* bixbyite In2O3 (space group Ia-3), vacancy of In next to interstitial F, on the In site with 6 O neighbours at a mean 2.19 Å, net spin 2 μB at charge 0 and 1 μB at charge -1: HSE06 + one-dimensional multiphonon theory (remark: the same atoms are lower as another defect; one charge is never the lowest (negative U); the host also self-traps holes; from an extrapolated curve; other routes probably dominate; such values missed their lab check badly, and real capture can be far faster) direct multiphonon hole capture cross-section at room temperature, charge state -1 5.4e-16 cm², direct multiphonon hole capture cross-section at 150 K, charge state -1 3.7e-16 cm², direct multiphonon hole capture cross-section at 450 K, charge state -1 8.4e-16 cm², nonradiative hole capture coefficient at room temperature, direct multiphonon emission, for a centre initially in charge state -1 2.8e-09 cm³/s, apparent activation energy Eσ for hole capture at charge -1, from the cross-section near 300 K 0.03 eV
* anatase titanium dioxide (space group I4_1/amd), Mg_{Ti} defect, total magnetic moment 2 μB for q = +2 and 1 μB for q = +1: HISS + one-dimensional multiphonon theory with HSE06 coupling (remark: the same atoms are lower as another defect; other routes probably dominate; such values missed their lab check badly, and real capture can be far faster) direct multiphonon electron capture cross-section at room temperature, charge state +2 8.5e-22 cm²
* tetragonal strontium titanate (space group I4/mcm), Va_{Ti} defect, total spin moment of 1 μB in the -1 charge state and 0 μB in the -2 charge state, with a metastable structure in the -1 charge state: HISS + one-dimensional multiphonon theory with HSE06 coupling (remark: one charge is never the lowest (negative U); depends on the cell's size; may include a distortion of the host itself; from an extrapolated curve; other routes probably dominate; such values missed their lab check badly, and real capture can be far faster) direct multiphonon hole capture cross-section at room temperature, charge state -2 8.2e-15 cm²
* 4H-silicon carbide (space group P6_3mc), substitutional gallium impurity at the silicon site complexed with a substitutional vanadium impurity at the silicon site, Si_h–Si_k site pair, M(q = 0) = 0 μ_B, M(q = -1) = 1 μ_B: DD-r2SCAN + one-dimensional multiphonon theory with HSE06 coupling (remark: other routes probably dominate; such values missed their lab check badly, and real capture can be far faster) direct multiphonon electron capture cross-section at room temperature, charge state 0 3.7e-23 cm², direct multiphonon hole capture cross-section at room temperature, charge state -1 1.1e-20 cm²
* α-alumina, (Si_{Al} + H_{i}) complex, total spin moment of 1 μB in the +1 charge state and 0 μB in the 0 charge state, with a metastable structure in the 0 charge state: r2SCAN + one-dimensional multiphonon theory with HSE06 coupling (remark: one charge is never the lowest (negative U); from an extrapolated curve; other routes probably dominate; such values missed their lab check badly, and real capture can be far faster) direct multiphonon hole capture cross-section at room temperature, charge state 0 1.2e-20 cm²
* wurtzite ZnO (space group P63mc), vacancy of Zn next to interstitial H, net spin 2 μB at charge +1 and 1 μB at charge 0: HISS + one-dimensional multiphonon theory with HSE06 coupling (remark: from an extrapolated curve; other routes probably dominate; such values missed their lab check badly, and real capture can be far faster) direct multiphonon electron capture cross-section at room temperature, charge state +1 1.7e-21 cm²
* α-gallium nitride, (Mn_{Ga} + Va_{N}) complex, total spin moment of 4 μB in the +1 charge state and 5 μB in the 0 charge state, with a metastable structure in the +1 charge state: HSE06 + one-dimensional multiphonon theory (remark: other routes probably dominate; such values missed their lab check badly, and real capture can be far faster) direct multiphonon electron capture cross-section at room temperature, charge state +1 3.3e-22 cm², direct multiphonon electron capture cross-section at 150 K, charge state +1 2.5e-23 cm², direct multiphonon electron capture cross-section at 450 K, charge state +1 4.4e-21 cm², direct multiphonon electron capture coefficient at room temperature for the defect in charge state +1 8.7e-15 cm³/s, apparent activation energy for thermally activated electron capture, from σn(T) near 300 K, capture at charge +1 0.15 eV
* monoclinic zirconia (space group P2_1/c), Tc_{Zr} defect, total magnetic moment 2 μB for q = +1 and 3 μB for q = 0: r2SCAN + one-dimensional multiphonon theory with HSE06 coupling (remark: other routes probably dominate; such values missed their lab check badly, and real capture can be far faster) direct multiphonon electron capture cross-section at room temperature, charge state +1 1e-17 cm²
* β-gallium oxide (space group C2/m), Au_{Ga} defect, Ga site, CN = 6 (O), d_avg = 2.00 Å, M = 1 μB (q = -1), 0 μB (q = -2): HISS + one-dimensional multiphonon theory with HSE06 coupling (remark: it has rearranged away from the named sites; one vibration describes it poorly; such values missed their lab check badly, and real capture can be far faster) direct multiphonon electron capture cross-section at room temperature, charge state -1 1.1e-21 cm²
* carbon (C) (space group Fd-3m), (Be_{C} + O_{C}) complex, total magnetic moment 1 μB for q = +1 and 0 μB for q = 0: r2SCAN + one-dimensional multiphonon theory with HSE06 coupling (remark: such values missed their lab check badly, and real capture can be far faster) direct multiphonon hole capture cross-section at room temperature, charge state 0 2.6e-14 cm²
* wurtzite aluminum nitride, (S_{N} + Va_{Al}) complex, total magnetic moment 3 μB for q = +1 and 2 μB for q = 0: HSE06 + one-dimensional multiphonon theory (remark: the spin is unsure; the carrier changes its orbital on the way; such values missed their lab check badly, and real capture can be far faster) direct multiphonon hole capture cross-section at room temperature, charge state 0 1.2e-16 cm², direct multiphonon hole capture cross-section at 150 K, charge state 0 1.2e-16 cm², direct multiphonon hole capture cross-section at 450 K, charge state 0 1.6e-16 cm², nonradiative hole capture coefficient at room temperature, direct multiphonon emission, for a centre initially in charge state 0 1.1e-09 cm³/s, apparent activation energy Eσ for hole capture at charge 0, from the cross-section near 300 K 0.01 eV
* h-boron nitride, C_{B} defect, total magnetic moment 0 μB for q = +1 and 1 μB for q = 0: r2SCAN + one-dimensional multiphonon theory with HSE06 coupling (remark: other routes probably dominate; such values missed their lab check badly, and real capture can be far faster) direct multiphonon electron capture cross-section at room temperature, charge state +1 1.1e-17 cm², direct multiphonon hole capture cross-section at room temperature, charge state 0 6.1e-24 cm²
* diamond cubic silicon, (C_{Si} + Fe_{i}) complex, total spin moment of 3 μB in the +1 charge state and 2 μB in the 0 charge state, with a metastable structure in the 0 charge state: r2SCAN + one-dimensional multiphonon theory with HSE06 coupling (remark: the pair isn't bound at some charges; from an extrapolated curve; other routes probably dominate; such values missed their lab check badly, and real capture can be far faster) direct multiphonon hole capture cross-section at room temperature, charge state 0 7e-21 cm²
* alpha-quartz silica, (F_{O} + Va_{O}) complex, total magnetic moment 0 μB for q = +1 and 1 μB for q = 0: HISS + one-dimensional multiphonon theory with HSE06 coupling (remark: one vibration describes it poorly; from an extrapolated curve; near or past the s-wave limit, so it only shows fast capture; depends on where the coupling is taken; such values missed their lab check badly, and real capture can be far faster) direct multiphonon electron capture cross-section at room temperature, charge state +1 1.4e-13 cm²
* MgO (space group Fm-3m), Co on Mg's site, net spin 1 μB at charge +2 and 0 μB at charge +1: DD-r2SCAN + one-dimensional multiphonon theory with HSE06 coupling (remark: the spin is unsure; a lower electronic state was found; other routes probably dominate; such values missed their lab check badly, and real capture can be far faster) direct multiphonon hole capture cross-section at room temperature, charge state +1 3.6e-23 cm²
* CuAu-I ordered InGaAs2 (space group P-4m2), Pd_{Ga} defect, total magnetic moment 1 μB for q = 0 and 0 μB for q = -1: DD-r2SCAN + one-dimensional multiphonon theory with HSE06 coupling (remark: from an extrapolated curve; such values missed their lab check badly, and real capture can be far faster) direct multiphonon hole capture cross-section at room temperature, charge state -1 7.9e-16 cm²
* rutile SnO2 (space group P42/mnm), In on Sn's site, net spin 1 μB at charge 0 and 0 μB at charge -1: HSE06 + one-dimensional multiphonon theory (remark: from an extrapolated curve; near or past the s-wave limit, so it only shows fast capture; such values missed their lab check badly, and real capture can be far faster) direct multiphonon hole capture cross-section at room temperature, charge state -1 1.2e-13 cm², direct multiphonon hole capture cross-section at 150 K, charge state -1 1e-13 cm², direct multiphonon hole capture cross-section at 450 K, charge state -1 1.2e-13 cm², nonradiative hole capture coefficient at room temperature, direct multiphonon emission, for a centre initially in charge state -1 1.2e-06 cm³/s, apparent activation energy Eσ for hole capture at charge -1, from the cross-section near 300 K 0.01 eV
* hexagonal lanthanum oxide, N_{O} defect, total spin moment of 0 μB in the +1 charge state and 1 μB in the 0 charge state, with a metastable structure in the 0 charge state: HSE06 + one-dimensional multiphonon theory (remark: one charge is never the lowest (negative U); such values missed their lab check badly, and real capture can be far faster) direct multiphonon electron capture cross-section at room temperature, charge state +1 2.2e-14 cm², direct multiphonon electron capture cross-section at 150 K, charge state +1 5.2e-14 cm², direct multiphonon electron capture cross-section at 450 K, charge state +1 1.3e-14 cm², direct multiphonon electron capture coefficient at room temperature for the defect in charge state +1 2.6e-07 cm³/s, apparent activation energy for thermally activated electron capture, from σn(T) near 300 K, capture at charge +1 -0.03 eV
* HfZrO4 (space group Pc), interstitial N, net spin 0 μB at charge +1 and 1 μB at charge 0: DD-r2SCAN + one-dimensional multiphonon theory with HSE06 coupling (remark: a lower electronic state was found; one vibration describes it poorly; from an extrapolated curve; other routes probably dominate; such values missed their lab check badly, and real capture can be far faster) direct multiphonon electron capture cross-section at room temperature, charge state +1 1.3e-15 cm²
* rutile germanium dioxide (space group P4_2/mnm), Zn_{Ge} defect, total spin moment of 2 μB in the 0 charge state and 1 μB in the -1 charge state, with a metastable structure in the 0 charge state: HISS + one-dimensional multiphonon theory with HSE06 coupling (remark: a lower electronic state was found; a real capture probably passes through an excited state; the carrier changes its orbital on the way; from an extrapolated curve; near or past the s-wave limit, so it only shows fast capture; such values missed their lab check badly, and real capture can be far faster) direct multiphonon hole capture cross-section at room temperature, charge state -1 8e-13 cm²
* beta-Si3N4 (space group P63/m), B on Si's site next to O on N's site, on the N site with 3 Si neighbours at a mean 1.74 Å, net spin 1 μB at charge -1 and 0 μB at charge -2, in a metastable form at charge -2: DD-r2SCAN + one-dimensional multiphonon theory with HSE06 coupling (remark: one charge is never the lowest (negative U); the pair isn't bound at some charges; such values missed their lab check badly, and real capture can be far faster) direct multiphonon electron capture cross-section at room temperature, charge state -1 1.3e-17 cm²
* zinc-blende gallium arsenide, (Si_{As} + Va_{Ga}) complex, total magnetic moment 0 μB for q = 0 and 1 μB for q = -1: HSE06 + one-dimensional multiphonon theory (remark: it has rearranged away from the named sites; the same atoms are lower as another defect; one charge is never the lowest (negative U); one vibration describes it poorly; such values missed their lab check badly, and real capture can be far faster) direct multiphonon electron capture cross-section at room temperature, charge state 0 6.9e-17 cm², direct multiphonon electron capture cross-section at 150 K, charge state 0 4.7e-17 cm², direct multiphonon electron capture cross-section at 450 K, charge state 0 8.9e-17 cm², direct multiphonon electron capture coefficient at room temperature for the defect in charge state 0 3.3e-09 cm³/s, apparent activation energy for thermally activated electron capture, from σn(T) near 300 K, capture at charge 0 0.02 eV
* InGaZnO4 (space group P2/m), Hf on In's site next to interstitial O, with its cations ordered, on the In site with 6 O neighbours at a mean 2.19 Å, net spin 1 μB at charge +2 and 0 μB at charge +1: HISS + one-dimensional multiphonon theory with HSE06 coupling (remark: other routes probably dominate; such values missed their lab check badly, and real capture can be far faster) direct multiphonon electron capture cross-section at room temperature, charge state +2 2.7e-21 cm²
* zinc-blende GaP (space group F-43m), interstitial H, net spin 1 μB at charge 0 and 0 μB at charge -1, in a metastable form at charge -1: HSE06 + one-dimensional multiphonon theory (remark: one charge is never the lowest (negative U); from an extrapolated curve; such values missed their lab check badly, and real capture can be far faster) direct multiphonon electron capture cross-section at room temperature, charge state 0 1.1e-16 cm², direct multiphonon electron capture cross-section at 150 K, charge state 0 1.4e-17 cm², direct multiphonon electron capture cross-section at 450 K, charge state 0 3.5e-16 cm², direct multiphonon electron capture coefficient at room temperature for the defect in charge state 0 2.1e-09 cm³/s, apparent activation energy for thermally activated electron capture, from σn(T) near 300 K, capture at charge 0 0.08 eV